Computed values

PBEsol predicts that Au3LaSr (Cmcm) has a density of states within about 0.2 eV of the Fermi level of 0.524 states/eV per atom, a shear modulus (Hill average) of 20.74 GPa, a Young's modulus (Hill average) of 56.13 GPa, a Poisson's ratio (Hill average) of 0.353, a longitudinal speed of sound in a polycrystal of 2.950 km/s and a transverse speed of sound in a polycrystal of 1.405 km/s.

MS1 predicts that the RuTaHf2(110) surface (P4/mmm) (4.5 Å thick layer) has a work function of 3.91 eV.

optB86b-vdW predicts that Ga2CuTi6 (P-62m) has a density of states within about 0.4 eV of the Fermi level of 1.208 states/eV per atom.

r2SCAN+SOC gives the SnAg4Au4(110) surface (I4/mmm) (18.9 Å thick layer) (remark: doubtful: it includes the strain energy of another functional's geometry) a surface energy of 1.13 J/m2.